Relaxed structures from a DFT study of these cases:
- an O vacancy with added 2 H near the interface of Al2O3 on As-terminated In0.5Ga0.5As(001)
- an O vacancy near the interface of Al2O3 on As-terminated In0.5Ga0.5As(001)

They can include metastable forms and reference structures, such as a clean host or a free molecule. Learned potentials proposed many of the starting structures, and made any amorphous part.

A periodic cell (Al58As56Ga24H6In24O80), relaxed in r2SCAN:
248
Lattice="11.849 0 0 0 11.7451 0 -0.5169 -0.4714 31.2563" pbc="T T T"
As 0.961 0.731 0.22
As 7.95 2.101 0.214
As 4.14 4.69 0.171
As 8.125 7.715 0.252
As 10.633 4.771 0.378
H 5.246 5.709 0.402
As 0.646 6.45 0.479
As 3.494 9.335 0.609
As 9.61 9.672 0.649
In 11.799 2.717 1.579
In 5.8 8.687 1.568
Ga 2.66 11.429 1.609
Ga 8.528 -0.024 1.744
In 5.723 2.901 1.676
Ga 2.619 5.667 1.888
Ga 9.007 5.882 1.85
In 11.69 8.55 1.899
As 4.12 1.251 3.026
As 10.088 1.334 3.128
As 7.389 4.363 3.125
As 4.187 7.137 3.184
As 7.272 10.122 3.227
As 1.427 4.067 3.307
As 1.403 10.077 3.307
As 10.138 7.213 3.522
Ga 8.688 2.765 4.602
Ga 2.852 2.658 4.691
In 5.713 5.655 4.708
Ga 2.811 8.574 4.691
In 11.588 11.545 4.688
In 5.661 11.596 4.664
In 11.723 5.577 4.801
Ga 8.659 8.67 4.792
As 7.336 1.278 6.112
As 1.433 1.212 6.151
As 4.184 4.12 6.189
As 10.039 4.142 6.189
As 1.469 7.105 6.196
As 7.306 7.13 6.197
As 4.138 10.069 6.173
As 10.056 10.089 6.231
In 11.684 2.68 7.638
Ga 2.807 5.607 7.634
Ga 8.678 11.554 7.634
In 5.769 2.674 7.685
Ga 8.691 5.642 7.654
In 5.728 8.599 7.673
In 11.679 8.561 7.66
Ga 2.763 11.493 7.662
As 4.158 1.192 9.147
As 10.08 1.209 9.106
As 1.431 4.16 9.109
As 4.157 7.063 9.108
As 10.073 7.087 9.14
As 7.349 10.065 9.121
As 7.351 4.16 9.153
As 1.423 10.02 9.155
Ga 2.787 2.687 10.584
Ga 8.732 2.657 10.58
In 5.718 5.605 10.624
In 11.67 5.592 10.613
Ga 2.805 8.508 10.587
Ga 8.701 8.58 10.599
In 5.756 11.469 10.648
In 11.648 11.486 10.617
As 1.414 1.234 12.048
As 7.387 1.202 12.091
As 4.159 4.098 12.117
As 10.097 4.066 12.07
As 1.45 7.046 12.07
As 7.307 7.105 12.057
As 4.203 9.914 12.075
As 10.07 10.017 12.113
Ga 8.669 5.562 13.411
Ga 2.818 11.455 13.4
In -0.125 8.541 13.533
In -0.16 2.639 13.631
In 5.786 2.623 13.597
Ga 2.782 5.572 13.575
Ga 8.705 11.48 13.618
In 5.772 8.498 13.695
As 10.053 6.971 14.822
As 4.171 1.058 14.925
As 1.451 10.113 14.915
As 7.327 4.226 15.021
As 1.439 4.12 15.115
As 4.105 6.989 15.14
As 10.102 1.175 15.154
As 7.38 10.023 15.15
Ga 2.77 2.443 16.435
In 11.544 5.58 16.439
Ga 8.88 8.446 16.391
Ga 2.808 8.692 16.427
Ga 8.679 2.752 16.452
In 5.516 11.278 16.631
In -0.08 11.459 16.646
In 5.69 5.508 16.688
As 0.725 7.764 17.531
H 8.358 0.224 17.809
As 7.254 1.26 17.809
As 2.008 0.644 17.855
As 4.489 3.416 17.875
As 10.698 9.335 17.875
As 7.429 7.077 17.962
As 10.011 4.293 18.131
As 4.113 9.713 18.237
H 1.04 7.524 18.993
Al 5.912 8.449 19.249
Al 2.877 4.066 19.426
H 9.986 7.985 19.412
Al 8.801 5.876 19.646
O 9.594 -0.216 19.728
O 1.285 4.781 19.726
H 6.32 5.376 19.703
Al -0.221 3.783 19.831
O 6.8 9.825 19.978
O -0.034 2.023 20.097
Al 1.556 1.157 20.151
Al 7.449 1.792 20.214
O 9.699 7.412 20.194
O 4.513 0.543 20.34
Al 10.353 1.092 20.506
O 9.113 2.391 20.512
O 3.658 5.276 20.542
Al 8.294 10.693 20.471
Al 4.476 2.193 20.62
O 2.652 2.629 20.671
O 6.128 2.882 20.687
Al 5.61 11.042 20.689
Al 5.317 5.864 20.808
O 5.269 7.648 20.837
Al 2.017 5.964 21.024
O 7.171 0.233 21.055
O 8.567 5.154 21.337
O 1.23 -0.002 21.381
O 2.578 7.627 21.403
O 11.01 4.11 21.49
O 0.325 6.564 21.645
Al 10.048 8.301 21.7
O 9.132 9.856 21.804
Al 9.267 3.526 21.9
O -0.218 9.066 21.914
Al 4.073 8.46 21.964
O 4.743 10.154 22.014
O 10.482 0.747 22.268
O 6.155 5.307 22.346
O 4.376 2.83 22.415
Al 6.134 3.478 22.406
Al 1.114 7.972 22.443
O 1.876 4.848 22.465
Al 0.73 10.535 22.456
O 7.777 2.731 22.616
Al 2.648 3.286 22.65
Al 0.097 5.118 22.598
Al 7.851 6.024 22.792
O 9.259 7.233 22.894
O 2.01 9.496 23.068
Al 9.742 10.895 23.156
Al 11.364 1.897 23.316
O 1.193 2.487 23.276
O 10.094 3.119 23.561
Al 4.797 11.093 23.576
O 5.878 0.876 23.677
O 4.122 7.821 23.665
O 11.415 10.825 23.844
O 8.478 0.095 23.947
Al 7.482 1.563 23.921
O 3.533 0.613 24.094
O 1.25 7.395 24.124
O 6.063 3.29 24.25
O 7.08 7.177 24.154
O 8.293 4.968 24.261
O 11.402 5.284 24.294
Al 4.617 2.067 24.368
O 6.148 10.142 24.36
O 9.061 9.507 24.456
O 3.188 3.399 24.563
Al 8.797 7.783 24.556
Al 2.621 8.651 24.587
Al 5.398 7.285 24.744
Al 9.923 4.381 24.825
O 3.791 10.066 24.853
Al 7.744 10.537 24.936
O -0.097 1.517 25.024
Al 6.674 4.729 25.047
Al 1.504 2.502 25.163
O 5.119 5.588 25.245
Al 0.827 6.119 25.316
Al -0.137 -0.186 25.413
Al 3.024 -0.196 25.653
O 7.894 1.751 25.727
Al 3.607 4.699 25.765
O 2.499 5.996 25.925
O 9.561 7.064 25.912
O 1.362 10.834 25.926
Al 5.34 9.953 25.979
O 2.437 1.409 26.241
O 4.931 2.079 26.206
O 0.974 3.82 26.186
O 5.342 8.186 26.28
O 2.27 8.534 26.338
O 9.839 3.543 26.375
O 10.29 0.093 26.467
Al 9.528 1.743 26.532
O 7.145 10.332 26.577
Al 6.557 2.41 26.703
O 6.842 4.176 26.69
O 0.305 6.781 26.886
O 4.43 11.225 26.86
Al 10.591 7.619 27.205
O 11.152 9.319 27.252
Al 1.146 9.638 27.338
O 3.498 3.936 27.415
Al 3.501 2.118 27.494
Al 2.155 7.062 27.466
Al 1.114 3.742 27.934
Al 5.217 7.695 28.012
Al 10.62 10.889 27.982
Al 9.694 3.781 28.239
O 3.846 6.605 28.236
O 9.376 2.008 28.303
Al 6.765 4.92 28.291
Al 7.696 10.09 28.252
O 6.894 2.096 28.374
O 6.6 6.654 28.376
O 8.403 8.536 28.377
O 0.463 11.213 28.351
O 1.841 2.206 28.583
O 11.353 4.18 28.625
Al 4.751 11.302 28.625
O 8.47 4.98 28.716
O 1.69 5.371 28.675
O 1.767 8.518 28.661
O 4.711 9.236 28.745
O 9.053 11.184 28.725
O 10.345 6.825 28.802
O 4.448 1.421 28.865
Al 3.63 4.961 28.947
O 6.545 11.251 28.982
Al 8.444 6.92 29.073
Al 8 0.885 29.165
O 5.432 4.176 29.165
O 2.98 11.104 29.17
Al 1.557 0.532 29.334
Al -0.081 5.8 29.31
Al 3.074 9.337 29.569
Al 5.672 2.433 29.663
H 9.528 9.41 30.479

A periodic cell (Al58As56Ga24H6In24O80), relaxed in r2SCAN:
248
Lattice="11.849 0 0 0 11.7451 0 -0.5169 -0.4714 31.2563" pbc="T T T"
As 0.957 0.726 0.227
As 7.949 2.098 0.214
As 4.141 4.692 0.179
As 8.123 7.71 0.26
As 10.634 4.777 0.386
H 5.246 5.713 0.404
As 0.649 6.453 0.485
As 3.492 9.332 0.616
As 9.608 9.67 0.649
In 11.803 2.72 1.578
In 5.802 8.688 1.566
Ga 2.662 11.43 1.61
Ga 8.528 -0.022 1.739
In 5.725 2.905 1.672
Ga 2.621 5.671 1.891
Ga 9.008 5.885 1.858
In 11.692 8.555 1.898
As 4.123 1.255 3.025
As 10.088 1.339 3.124
As 7.39 4.364 3.127
As 4.189 7.142 3.186
As 7.272 10.126 3.225
As 1.429 4.07 3.308
As 1.405 10.079 3.309
As 10.141 7.22 3.525
Ga 8.69 2.769 4.598
Ga 2.855 2.662 4.688
In 5.715 5.66 4.705
Ga 2.813 8.578 4.69
In 5.664 11.601 4.66
In 11.59 11.553 4.681
In 11.725 5.582 4.798
Ga 8.66 8.678 4.789
As 1.435 1.218 6.148
As 7.338 1.283 6.11
As 4.186 4.126 6.186
As 10.041 4.147 6.186
As 1.471 7.11 6.194
As 7.307 7.136 6.194
As 4.14 10.075 6.171
As 10.058 10.098 6.225
In 11.687 2.688 7.632
Ga 2.81 5.613 7.628
Ga 8.692 5.648 7.647
In 11.68 8.571 7.649
Ga 8.683 11.562 7.628
In 5.772 2.682 7.678
In 5.729 8.606 7.667
Ga 2.766 11.501 7.657
As 4.16 1.202 9.14
As 10.083 1.218 9.102
As 1.434 4.168 9.104
As 7.352 4.167 9.149
As 4.158 7.07 9.104
As 10.073 7.099 9.129
As 1.423 10.028 9.148
As 7.355 10.072 9.113
Ga 2.793 2.697 10.577
Ga 8.734 2.665 10.574
In 5.72 5.613 10.619
In 11.672 5.607 10.595
Ga 2.804 8.517 10.576
Ga 8.7 8.585 10.59
In 5.766 11.483 10.633
In 11.654 11.498 10.608
As 1.418 1.247 12.041
As 7.393 1.208 12.089
As 4.163 4.106 12.113
As 10.096 4.089 12.053
As 1.446 7.056 12.062
As 7.31 7.114 12.054
As 4.211 9.926 12.051
As 10.073 10.025 12.102
Ga 8.666 5.566 13.408
Ga 2.837 11.468 13.376
In -0.129 8.551 13.521
In 5.795 2.633 13.593
In -0.159 2.669 13.605
Ga 2.781 5.582 13.562
Ga 8.714 11.479 13.611
In 5.763 8.511 13.676
As 10.05 6.977 14.831
As 4.18 1.064 14.916
As 1.473 10.122 14.887
As 7.33 4.234 15.021
As 10.089 1.221 15.13
As 1.439 4.134 15.105
As 4.104 6.999 15.12
As 7.367 10.034 15.145
Ga 2.794 2.472 16.42
In 11.524 5.553 16.448
Ga 8.711 8.335 16.382
Ga 2.837 8.713 16.415
Ga 8.682 2.784 16.486
In 0.023 -0.123 16.551
In 5.518 11.297 16.646
In 5.674 5.516 16.674
As 0.764 7.738 17.517
As 10.766 9.366 17.506
H 8.376 0.234 17.822
As 7.265 1.265 17.824
As 2.08 0.653 17.859
As 4.495 3.435 17.86
As 7.399 7.014 18.007
As 10.013 4.3 18.153
As 4.118 9.712 18.235
H 0.917 7.655 19.018
H 10.625 9.398 18.995
Al 5.904 8.43 19.268
Al 2.889 4.048 19.44
O 9.615 -0.287 19.737
O 1.291 4.753 19.729
H 6.264 5.381 19.68
Al 8.908 5.966 19.713
Al -0.213 3.748 19.833
O 6.788 9.811 19.984
O -0.036 1.98 20.071
Al 1.558 1.133 20.154
Al 7.444 1.78 20.241
O 9.611 7.451 20.206
O 4.519 0.518 20.337
Al 10.356 1.043 20.51
O 9.122 2.347 20.51
Al 8.296 10.65 20.494
O 3.654 5.249 20.57
Al 4.471 2.158 20.667
O 2.659 2.601 20.674
O 6.11 2.865 20.696
Al 5.619 11.025 20.713
Al 5.31 5.858 20.822
O 5.244 7.643 20.846
Al 2.013 5.933 21.046
O 7.179 0.212 21.062
O 1.226 -0.043 21.363
O 8.578 5.101 21.354
O 2.561 7.605 21.404
O 11.027 4.054 21.498
O 0.326 6.526 21.646
Al 10.008 8.257 21.645
O 9.108 9.836 21.842
Al 9.27 3.491 21.899
O -0.241 9.043 21.908
Al 4.046 8.452 21.976
O 4.736 10.141 22.027
O 10.489 0.716 22.273
O 6.161 5.295 22.349
O 4.372 2.804 22.438
Al 6.139 3.47 22.415
Al 1.085 7.949 22.439
Al 0.71 10.504 22.448
O 1.868 4.818 22.484
O 7.77 2.691 22.605
Al 0.086 5.09 22.603
Al 2.644 3.264 22.682
Al 7.882 6.003 22.791
O 9.266 7.213 22.934
O 2.003 9.474 23.06
Al 9.735 10.844 23.184
Al 11.356 1.87 23.324
O 1.193 2.446 23.289
O 10.085 3.089 23.569
Al 4.793 11.073 23.591
O 5.878 0.855 23.688
O 4.108 7.804 23.672
Al 7.487 1.536 23.924
O 11.415 10.796 23.855
O 8.479 0.069 23.964
O 3.533 0.596 24.106
O 1.233 7.382 24.126
O 7.073 7.137 24.187
O 6.065 3.279 24.255
O 8.293 4.938 24.265
O 11.399 5.256 24.302
Al 4.62 2.051 24.377
O 6.141 10.121 24.374
O 9.057 9.485 24.497
O 3.18 3.378 24.575
Al 8.796 7.758 24.577
Al 2.605 8.633 24.586
Al 9.916 4.356 24.828
Al 5.388 7.267 24.75
O 3.779 10.046 24.861
O -0.112 1.496 25.037
Al 6.67 4.734 25.043
Al 7.737 10.516 24.956
Al 1.492 2.475 25.178
O 5.101 5.57 25.248
Al 0.812 6.109 25.319
Al -0.145 -0.21 25.42
Al 3.017 -0.214 25.661
O 7.895 1.738 25.73
Al 3.596 4.682 25.772
O 2.482 5.975 25.93
O 9.55 7.036 25.94
O 1.355 10.817 25.937
Al 5.33 9.933 25.991
O 4.93 2.064 26.213
O 0.966 3.79 26.202
O 2.432 1.388 26.253
O 5.328 8.167 26.288
O 2.257 8.514 26.34
O 9.838 3.525 26.382
O 10.284 0.069 26.478
Al 9.531 1.724 26.534
O 7.129 10.316 26.594
Al 6.558 2.406 26.696
O 6.837 4.171 26.688
O 0.298 6.761 26.898
O 4.421 11.206 26.869
Al 10.586 7.6 27.219
O 11.146 9.299 27.264
Al 1.139 9.62 27.345
O 3.493 3.919 27.421
Al 3.498 2.102 27.499
Al 2.148 7.044 27.468
Al 1.106 3.722 27.946
Al 5.211 7.678 28.019
Al 10.614 10.87 27.992
Al 9.688 3.766 28.238
O 3.838 6.588 28.24
O 9.373 1.991 28.307
Al 6.76 4.906 28.292
Al 7.686 10.076 28.267
O 6.892 2.085 28.369
O 6.595 6.639 28.387
O 8.395 8.524 28.396
O 0.456 11.193 28.364
O 1.839 2.189 28.594
O 11.345 4.162 28.636
Al 4.747 11.289 28.633
O 8.465 4.963 28.723
O 1.685 5.35 28.687
O 1.765 8.501 28.667
O 9.047 11.169 28.735
O 10.339 6.81 28.817
O 4.708 9.219 28.754
O 4.445 1.408 28.872
Al 3.623 4.945 28.951
O 6.538 11.241 28.997
Al 8.438 6.903 29.079
Al 7.998 0.875 29.163
O 5.428 4.161 29.169
O 2.976 11.09 29.18
Al 1.552 0.516 29.339
Al -0.086 5.783 29.317
Al 3.071 9.322 29.573
Al 5.673 2.419 29.658
H 9.527 9.4 30.478

A periodic cell (Al58As56Ga24H6In24O80, charge -1, net moment 1 μB), relaxed in r2SCAN:
248
Lattice="11.849 0 0 0 11.7451 0 -0.5169 -0.4714 31.2563" pbc="T T T"
As 4.032 4.723 0.071
As 1.005 0.676 0.248
As 8.183 7.642 0.277
As 8.458 1.793 0.391
As 10.637 4.674 0.384
H 5.24 5.598 0.359
As 0.628 6.378 0.471
As 3.572 9.338 0.587
As 9.72 9.55 0.667
In 6.036 2.674 1.298
In 5.875 8.652 1.547
In 11.793 2.627 1.609
Ga 2.767 11.433 1.618
Ga 8.757 11.567 1.82
Ga 2.635 5.646 1.853
Ga 9.045 5.784 1.879
In 11.783 8.475 1.912
As 4.292 1.271 2.922
As 7.415 4.217 3.038
As 4.245 7.094 3.153
As 7.358 10.05 3.246
As 10.225 1.225 3.272
As 1.48 4.019 3.28
As 1.496 10.03 3.3
As 10.199 7.145 3.521
Ga 2.974 2.627 4.61
Ga 8.75 2.706 4.592
In 5.789 5.566 4.622
In 5.728 11.57 4.61
Ga 2.894 8.531 4.678
In -0.06 5.517 4.795
Ga 8.721 8.598 4.795
In 11.735 11.463 4.777
As 7.39 1.226 6.111
As 1.571 1.193 6.151
As 4.254 4.089 6.164
As 10.093 4.097 6.189
As 7.355 7.047 6.17
As 1.532 7.064 6.184
As 4.218 10.041 6.155
As 10.119 10.018 6.248
In -0.092 2.631 7.605
Ga 2.868 5.568 7.612
Ga 8.747 5.598 7.645
In 5.793 8.544 7.635
Ga 8.737 11.506 7.623
In 5.824 2.635 7.663
In -0.107 8.502 7.664
Ga 2.857 11.462 7.661
As 10.138 1.175 9.093
As 1.484 4.123 9.098
As 7.398 4.122 9.149
As 4.209 7.033 9.097
As 10.121 7.045 9.148
As 1.484 9.989 9.145
As 7.398 10.017 9.11
As 4.224 1.167 9.161
Ga 8.782 2.623 10.567
Ga 2.833 2.659 10.579
In -0.129 5.549 10.604
In 5.763 5.572 10.61
Ga 2.854 8.478 10.576
Ga 8.748 8.547 10.593
In 5.814 11.43 10.64
In -0.15 11.451 10.601
As 1.449 1.211 12.044
As 7.43 1.176 12.089
As 10.133 4.039 12.07
As 4.194 4.081 12.117
As 1.487 7.02 12.065
As 7.342 7.08 12.054
As 4.242 9.892 12.074
As 10.109 9.997 12.109
Ga 8.701 5.539 13.406
Ga 2.85 11.434 13.394
In -0.092 8.516 13.523
In -0.13 2.612 13.628
In 5.817 2.598 13.586
Ga 2.812 5.553 13.573
Ga 8.743 11.46 13.615
In 5.805 8.475 13.689
As 10.077 6.957 14.822
As 4.192 1.046 14.925
As 1.472 10.1 14.91
As 7.344 4.213 15.018
As 1.46 4.103 15.116
As 4.127 6.979 15.141
As 7.408 10.007 15.148
As 10.121 1.164 15.162
Ga 2.782 2.425 16.438
In 11.561 5.565 16.441
Ga 8.9 8.431 16.393
Ga 2.825 8.684 16.422
Ga 8.691 2.747 16.454
In 5.539 11.265 16.619
In -0.062 11.444 16.643
In 5.705 5.496 16.688
As 0.744 7.753 17.53
H 8.357 0.232 17.825
As 7.251 1.266 17.809
As 2.006 0.642 17.87
As 4.476 3.422 17.889
As 10.718 9.322 17.877
As 7.425 7.084 17.969
As 9.996 4.313 18.135
As 4.118 9.723 18.23
H 1.066 7.52 18.993
Al 5.903 8.46 19.253
Al 2.85 4.086 19.422
H 9.978 8.007 19.426
O 9.573 -0.204 19.734
O 1.257 4.797 19.718
H 6.282 5.398 19.697
Al 8.79 5.899 19.664
Al -0.247 3.798 19.832
O 6.778 9.841 19.986
O -0.064 2.037 20.093
Al 1.528 1.174 20.158
Al 7.42 1.811 20.214
O 9.666 7.447 20.21
O 4.485 0.568 20.345
Al 10.323 1.111 20.51
O 9.081 2.411 20.515
O 3.626 5.306 20.529
Al 8.264 10.718 20.479
Al 4.452 2.221 20.613
O 2.622 2.651 20.664
O 6.107 2.905 20.685
Al 5.577 11.06 20.687
Al 5.287 5.884 20.807
O 5.246 7.668 20.838
Al 1.987 5.996 21.011
O 7.137 0.254 21.052
O 1.187 0.023 21.392
O 8.54 5.181 21.354
O 2.549 7.66 21.391
O 10.98 4.127 21.488
O 0.296 6.591 21.617
Al 10.002 8.342 21.717
O 9.091 9.898 21.825
Al 9.23 3.544 21.908
O -0.259 9.093 21.914
Al 4.047 8.481 21.962
O 4.708 10.178 22.013
O 10.443 0.779 22.273
O 6.119 5.329 22.342
O 4.348 2.873 22.399
Al 6.103 3.502 22.405
Al 1.079 7.999 22.429
O 1.847 4.888 22.455
Al 0.676 10.562 22.469
O 7.742 2.754 22.631
Al 2.624 3.327 22.642
Al 0.063 5.153 22.583
Al 7.809 6.052 22.812
O 9.22 7.27 22.905
O 1.961 9.523 23.069
Al 9.682 10.947 23.183
Al 11.332 1.935 23.306
O 1.157 2.541 23.252
O 10.053 3.146 23.562
Al 4.752 11.125 23.577
O 5.827 0.907 23.691
O 4.085 7.84 23.659
O 11.361 10.853 23.856
O 8.434 0.171 23.987
Al 7.407 1.63 23.98
O 3.488 0.652 24.091
O 7.036 7.228 24.127
O 1.218 7.402 24.098
O 6.039 3.297 24.25
O 8.243 4.995 24.286
O 11.344 5.322 24.268
Al 4.578 2.098 24.401
O 6.105 10.187 24.362
O 8.999 9.567 24.461
O 3.161 3.44 24.554
Al 8.736 7.842 24.556
Al 2.576 8.669 24.58
Al 5.364 7.299 24.737
Al 9.885 4.403 24.826
O 3.74 10.097 24.843
O -0.107 1.551 24.999
Al 7.688 10.6 24.96
Al 1.461 2.553 25.137
Al 6.646 4.706 25.095
O 5.106 5.599 25.258
Al 0.795 6.117 25.294
Al -0.182 -0.137 25.417
Al 2.974 -0.156 25.645
O 7.778 1.75 25.822
Al 3.568 4.74 25.768
O 2.476 6.054 25.894
O 9.482 7.125 25.919
O 1.316 10.887 25.931
Al 5.287 9.983 25.977
O 0.92 3.904 26.127
O 2.388 1.463 26.214
O 4.883 2.153 26.245
O 5.299 8.214 26.257
O 2.208 8.587 26.324
O 9.781 3.557 26.371
O 10.245 0.154 26.464
Al 9.432 1.77 26.571
O 7.079 10.362 26.59
O 6.813 4.17 26.738
O 0.255 6.83 26.825
O 4.386 11.279 26.835
Al 6.484 2.415 26.872
Al 10.558 7.656 27.18
O 11.098 9.364 27.233
Al 1.093 9.692 27.339
O 3.366 3.992 27.416
Al 2.092 7.114 27.444
Al 3.404 2.176 27.492
Al 1.076 3.817 27.89
Al 5.178 7.74 27.992
Al 10.556 10.925 27.974
O 3.785 6.68 28.195
O 9.279 2.061 28.321
Al 9.64 3.82 28.256
Al 6.716 4.969 28.315
Al 7.625 10.146 28.273
O 0.396 11.257 28.346
O 6.558 6.703 28.366
O 8.325 8.594 28.427
O 1.743 2.249 28.549
Al 4.688 -0.383 28.607
O 6.794 2.191 28.59
O 11.307 4.231 28.587
O 1.609 5.472 28.622
O 8.427 5.031 28.727
O 1.712 8.566 28.651
O 4.674 9.291 28.7
O 8.991 11.229 28.698
O 4.346 1.472 28.837
O 10.31 6.876 28.782
Al 3.546 5.066 28.949
O 6.475 -0.421 28.99
O 5.315 4.286 29.108
Al 8.405 6.967 29.08
O 2.92 11.133 29.135
Al 1.499 0.568 29.331
Al 7.948 0.917 29.262
Al -0.133 5.84 29.311
Al 3.042 9.369 29.548
Al 5.417 2.575 29.752
H 9.578 9.368 30.495

A periodic cell (Al58As56Ga24H6In24O80, charge -1, net moment 1 μB), relaxed in r2SCAN:
248
Lattice="11.849 0 0 0 11.7451 0 -0.5169 -0.4714 31.2563" pbc="T T T"
As 0.966 0.747 0.225
As 7.946 2.123 0.194
As 4.143 4.704 0.166
As 8.125 7.72 0.252
As 10.634 4.788 0.374
H 5.246 5.726 0.394
As 0.646 6.466 0.461
As 3.496 9.351 0.608
As 9.607 9.684 0.641
In 11.802 2.736 1.576
In 5.803 8.697 1.561
Ga 2.666 11.445 1.61
Ga 8.527 -0.007 1.727
In 5.729 2.919 1.663
Ga 2.619 5.683 1.875
Ga 9.012 5.896 1.853
In 11.694 8.564 1.887
As 4.129 1.267 3.023
As 10.087 1.349 3.117
As 7.392 4.375 3.124
As 4.189 7.149 3.177
As 7.274 10.139 3.217
As 1.433 4.084 3.301
As 1.405 10.087 3.305
As 10.146 7.23 3.521
Ga 8.691 2.777 4.6
Ga 2.856 2.673 4.686
In 5.715 5.668 4.705
Ga 2.816 8.583 4.689
In 5.668 11.61 4.663
In 11.588 11.561 4.68
In 11.731 5.592 4.802
Ga 8.66 8.688 4.786
As 1.435 1.226 6.143
As 7.342 1.29 6.113
As 4.188 4.132 6.187
As 10.047 4.152 6.184
As 1.483 7.112 6.2
As 7.308 7.146 6.191
As 4.144 10.078 6.169
As 10.054 10.108 6.225
In 11.69 2.692 7.643
Ga 2.818 5.611 7.65
Ga 8.698 5.655 7.648
In 11.682 8.577 7.644
Ga 8.682 11.569 7.645
In 5.772 2.686 7.685
In 5.73 8.608 7.679
Ga 2.766 11.502 7.656
As 4.161 1.198 9.137
As 10.087 1.226 9.116
As 1.44 4.159 9.12
As 7.357 4.176 9.143
As 4.168 7.07 9.123
As 10.085 7.101 9.122
As 1.418 10.032 9.141
As 7.353 10.073 9.127
Ga 2.798 2.674 10.604
Ga 8.734 2.683 10.588
In -0.169 5.614 10.608
In 5.747 5.617 10.647
Ga 2.783 8.512 10.583
Ga 8.721 8.587 10.598
In 11.66 11.498 10.626
In 5.75 11.479 10.652
As 1.428 1.216 12.076
As 7.393 1.211 12.08
As 4.17 4.104 12.108
As 10.104 4.106 12.067
As 1.441 7.057 12.084
As 7.367 7.107 12.069
As 4.172 9.924 12.054
As 10.087 10.021 12.114
Ga 8.727 5.589 13.489
Ga 2.802 11.411 13.468
In 5.793 2.626 13.596
In -0.148 2.679 13.608
Ga 2.789 5.565 13.584
In -0.139 8.543 13.572
In 5.755 8.496 13.621
Ga 8.721 11.492 13.612
As 4.167 1.07 14.924
As 7.341 4.22 15.018
As 10.098 7.012 14.963
As 1.465 10.017 15.012
As 10.104 1.234 15.116
As 1.407 4.154 15.108
As 4.158 6.99 15.08
As 7.295 10.055 15.071
Ga 2.755 2.479 16.403
Ga 8.572 8.376 16.356
Ga 8.73 2.819 16.49
Ga 2.838 8.548 16.521
In -0.019 -0.155 16.579
In -0.126 5.744 16.617
In 5.529 11.327 16.647
In 5.653 5.463 16.662
As 10.25 9.707 17.565
H 8.41 0.247 17.816
As 2.054 0.654 17.849
As 7.302 1.281 17.801
H 2.595 6.053 17.794
As 4.491 3.372 17.857
As 7.348 6.982 17.983
As 10.047 4.346 18.112
As 1.558 7.145 18.088
As 4.163 9.74 18.219
H 11.065 8.755 18.407
Al 5.898 8.422 19.26
Al 2.867 4.041 19.41
O 1.247 4.643 19.743
H 6.255 5.362 19.679
Al 8.901 5.967 19.682
Al -0.259 3.702 19.825
O 9.628 11.423 19.767
O 6.798 9.775 19.997
O -0.05 1.946 20.076
Al 1.561 1.128 20.158
Al 7.442 1.765 20.219
O 9.559 7.47 20.188
O 4.508 0.521 20.348
Al 10.352 1.019 20.524
O 9.121 2.325 20.511
O 3.624 5.271 20.503
Al 8.291 10.619 20.5
Al 4.473 2.166 20.64
O 2.662 2.595 20.675
O 6.118 2.859 20.68
Al 5.598 11.001 20.665
Al 5.279 5.855 20.796
O 5.233 7.637 20.838
Al 1.952 6.022 20.877
O 7.167 0.195 21.03
O 8.572 5.097 21.331
O 1.236 -0.031 21.386
O 2.557 7.627 21.441
O 11.013 4.038 21.501
O 0.278 6.562 21.608
Al 10.018 8.252 21.622
Al 9.261 3.489 21.887
O -0.248 9.056 21.913
O 9.101 9.824 21.859
Al 4.049 8.447 21.97
O 4.726 10.14 22.014
O 10.498 0.705 22.284
O 6.154 5.306 22.331
O 4.373 2.834 22.419
Al 6.139 3.481 22.393
O 1.875 4.882 22.402
Al 1.077 7.95 22.445
Al 0.698 10.509 22.454
O 7.762 2.695 22.595
Al 2.635 3.323 22.6
Al 0.105 5.108 22.554
Al 7.882 6.008 22.757
O 9.261 7.215 22.919
O 1.975 9.486 23.09
Al 9.735 10.838 23.188
Al 11.369 1.894 23.293
O 1.191 2.514 23.251
O 10.065 3.068 23.565
Al 4.783 11.089 23.565
O 5.871 0.872 23.677
O 4.11 7.825 23.679
Al 7.485 1.537 23.906
O 11.406 10.79 23.871
O 8.47 0.067 23.957
O 3.525 0.618 24.085
O 1.227 7.369 24.13
O 6.061 3.303 24.242
O 8.3 4.947 24.238
O 7.071 7.131 24.189
Al 4.608 2.081 24.34
O 11.403 5.248 24.264
O 6.128 10.13 24.358
O 9.045 9.483 24.509
O 3.177 3.415 24.55
Al 8.795 7.755 24.561
Al 2.599 8.638 24.579
Al 5.388 7.287 24.748
Al 9.92 4.357 24.792
O 3.77 10.07 24.855
Al 7.722 10.516 24.942
O -0.072 1.516 24.999
Al 6.674 4.763 25.013
Al 1.509 2.52 25.132
O 5.104 5.592 25.247
Al 0.819 6.073 25.31
Al -0.133 -0.177 25.406
Al 3.011 -0.184 25.641
O 7.89 1.753 25.713
Al 3.604 4.702 25.754
O 2.498 6 25.929
O 9.548 7.042 25.932
Al 5.312 9.957 25.974
O 1.356 10.851 25.951
O 2.429 1.426 26.226
O 4.921 2.092 26.19
O 0.971 3.841 26.166
O 5.324 8.192 26.284
O 2.249 8.538 26.334
O 9.842 3.541 26.36
O 10.299 0.111 26.467
Al 9.518 1.747 26.518
O 7.112 10.343 26.583
Al 6.551 2.435 26.663
O 6.845 4.197 26.663
O 0.303 6.756 26.891
O 4.411 11.235 26.859
Al 10.598 7.61 27.192
O 11.143 9.315 27.251
Al 1.136 9.643 27.338
O 3.486 3.939 27.409
Al 2.152 7.068 27.45
Al 3.499 2.123 27.472
Al 1.11 3.745 27.917
Al 5.211 7.703 28.011
Al 10.607 10.889 27.97
Al 9.688 3.792 28.21
O 3.838 6.614 28.239
O 9.363 2.02 28.292
O 6.881 2.109 28.34
Al 6.761 4.926 28.268
Al 7.67 10.106 28.253
O 6.593 6.658 28.374
O 8.369 8.554 28.403
O 0.444 11.206 28.37
Al 4.738 -0.43 28.619
O 1.824 2.207 28.571
O 11.345 4.189 28.608
O 8.465 4.986 28.705
O 1.69 5.363 28.678
O 1.761 8.52 28.66
O 4.705 9.243 28.748
O 9.037 11.197 28.708
O 10.335 6.838 28.798
O 4.434 1.433 28.857
Al 3.62 4.966 28.935
O 6.528 11.272 28.987
Al 7.991 0.905 29.139
O 5.428 4.186 29.15
Al 8.433 6.927 29.06
O 2.97 11.111 29.173
Al 1.545 0.538 29.325
Al -0.082 5.81 29.282
Al 5.669 2.442 29.634
Al 3.067 9.343 29.564
H 9.519 9.418 30.469
